Relaxed structures from a DFT study of the gas-phase protolysis RuO(OH)2F2 + H2O → RuO(OH)3F + HF

They can include metastable forms and fragments. Learned potentials proposed many of the starting structures.

A free molecule (2 F, 2 H, 3 O and 1 Ru atoms, singlet), relaxed in ωB97X-D3(BJ):
8
pbc="F F F"
Ru -0.075 -0.221 -0.296
F -1.421 1.077 -0.322
F 1.46 -0.961 0.476
O 1.041 1.204 -0.602
H 1.939 0.91 -0.36
O -0.865 -0.685 1.295
H -1.686 -0.163 1.36
O -0.392 -1.16 -1.551

A free molecule (1 F, 3 H, 4 O and 1 Ru atoms, singlet), relaxed in ωB97X-D3(BJ):
9
pbc="F F F"
Ru 0.014 -0.445 0.174
F -1.725 -1.023 -0.242
O 1.282 0.885 -0.136
H 1.088 1.635 0.449
O 0.332 -0.836 -1.603
H 1.104 -0.312 -1.881
O -0.906 0.932 1.021
H -1.844 0.675 1.03
O 0.654 -1.511 1.187

The products' complex (2 F, 4 H, 4 O and 1 Ru atoms, singlet), relaxed in ωB97X-D3(BJ):
11
pbc="F F F"
Ru 0.479 -0.505 0.169
F -2.98 0.618 0.017
F -1.13 -0.816 -0.83
O 2.019 0.503 0.418
H 1.789 1.271 0.968
O 1.251 -0.88 -1.462
H 2.157 -0.524 -1.451
O 0.531 -1.698 1.237
O -0.339 1.037 0.785
H -2.473 -0.042 -0.45
H -1.302 1.037 0.6

The reactants' complex (2 F, 4 H, 4 O and 1 Ru atoms, singlet), relaxed in ωB97X-D3(BJ):
11
pbc="F F F"
Ru -0.271 -0.728 0.868
F -1.174 0.229 -0.486
F 0.815 -0.889 2.386
O 1.261 -0.144 0.078
H 1.074 0.304 -0.79
O -1.32 0.277 1.991
H -0.925 0.2 2.879
O -0.715 -2.24 0.579
O 0.685 1.149 -2.264
H 0.838 0.773 -3.139
H -0.268 1.07 -2.102
